At the Boltzmann equation in r2SCAN level, BaSm₂PdO₅ (#127) shows a wave-like tunneling fraction of the lattice thermal conductivity at 300 K from the Boltzmann transport equation with r2SCAN of 13.00 %, a max/min LTC anisotropy at 300 K (DFT-r2SCAN + BTE) of 1.20, a minimum principal component of κ_ph(300 K) from the BTE at the r²SCAN level of 3.04 W/m·K, a mean fractional phonon linewidth ⟨Γ/ω⟩ at T = 300 K from r²SCAN of 2.8 % and an average lattice thermal conductivity at 300 K (r2SCAN) of 3.24 W/m·K.